Calculated properties

r2SCAN meta-GGA gives cubic Pt$_{3}$Bi$_{2}$Se$_{2}$ in I2$_{1}$3 a volume of 22.8 Å³/atom.
r2SCAN+rVV10 predicts that rhombohedral La$_{6}$NbO$_{12}$ in R$\bar{3}$ has a formation energy of -3.53 eV per atom.
r2SCAN meta-GGA predicts that tetragonal MnCo$_{4}$Ga$_{5}$ in P4/mmm has a net spin moment of 0.00 Bohr magnetons per atom.
r2SCAN+rVV10 predicts that orthorhombic Ga$_{2}$GeO$_{5}$ in Pnnm has a calculated energy gap of 3.27 eV.